Calculated properties

When amorphous Ta2N with one Ta atom replaced by Be (mean value over the sites sampled) is calculated with r²SCAN (remark: not checked against measurements; a learned potential made the glass; sites were chosen for an easy hop of the host's atom), the jump barrier into an adjacent tantalum vacancy is 0.87 eV.